wurtzite aluminium nitride (space group P6_3mc, #186), Al-site Pt (Pt(Al)), charge +2, spin 1/2, about Cs symmetry, nucleus: Al with 4 N at 1.86 to 1.90 Å, 3.23 Å from the atom with the most spin, mean of 2 alike
functional: PBEsol on HSE06 geometries
quadrupole coupling constant C_Q(²⁷Al): 5.47 MHz
net unpaired spin inside the atomic Voronoi polyhedron: 0.013 electrons